Calculated properties

With r2SCAN, we obtain for AlBSb2 (No. 160) an atomic volume of 23.7 Å3/atom.